Crystal & Space group & System & Method & Remark & Result \\
\hline
CaLa2Cu2O6 & I4/mmm & - & r2SCAN+D3(BJ) & - & E_form -2.58 eV atom⁻¹ \\
Ag2CdSnSe4 & I-42m & tellurium dopant on a selenium site, 1 in 20 & B1WC & - & computed largest eigenvalue gap in the neighborhood of the Fermi level 0.728 eV; computed HOMO-LUMO energy gap ΔEHL 0.728 eV \\
Ta2Nb4As3P3 & Cm & molybdenum dopant on a niobium site (site 1 of 4), 1 in 12 & rev-vdW-DF2 & doubtful: it includes the strain energy of another functional's geometry & energy of substitution 0.87 eV \\
WPd12In3 & P4/mmm & neutral missing palladium atom (site 2 of 5), 32-atom cell, from the pure elements & r2SCAN+rVV10 & - & formation energy 1.48 eV \\
Sc2In3GaN6 & Pm & neutral indium antisite on the scandium site (site 2 of 2), 24-atom cell, from the pure elements & HSE06 & doubtful: it includes the strain energy of another functional's geometry & formation energy 4.64 eV \\
FeCo5Al6 & Cmmm & - & SevenNet-0 (machine-learned potential) & - & E_form -0.61 eV atom⁻¹ \\
RbGaSbH & P3m1 & - & r2SCAN & - & E_form -0.43 eV atom⁻¹ \\
W2Ru3Ir3 & P-6m2 & - & HISS & - & electronic DOS in a window of about ±0.4 eV centered on the Fermi energy 0.284 states/eV per atom \\
GeGa2O4 & Ama2 & Cd substituting for Ga, 1 in 12 & PBEsol & - & total magnetization of the cell 1 μB; maximum spin magnetic moment on a single atom 0.176 μB \\
Hf3Te & I-4 & - & PET-OMat-S (machine-learned potential) & - & V/N 22.2 Å³/atom \\
In2GaN3 & R3 & neutral missing gallium atom (site 2 of 2), 24-atom cell & PBEsol & doubtful: the moment doesn't fit the electron count, so bands are partly filled on this k-mesh & total magnetization of the cell 2.75 μB; maximum spin magnetic moment on a single atom 0.556 μB \\
LuHOSe & P21/m & (100) facet, 15.2 Å film & N12-SX & - & computed E_gap 3.15 eV \\
La2PtSe & P63/mmc & - & r2SCAN & - & lattice constant a 4.189 Å; lattice parameter c 15.20 Å; mass per unit volume 7.932 g/cm3; mean nearest-neighbour distance 3.022 Å; minimum interatomic distance 2.964 Å \\
Zr6CI12 & R-3 & neutral H interstitial, 38-atom cell, from the pure elements & PBEsol & - & formation energy 0.25 eV \\
Rb4GaI5 & I4 & - & SevenNet-0+D3(BJ) (machine-learned potential) & - & V/N 46.7 Å³/atom \\
Ag2CuSbTe4 & I-42m & (100) facet, 15.5 Å film & optPBE-vdW & - & vacuum work function 5.01 eV \\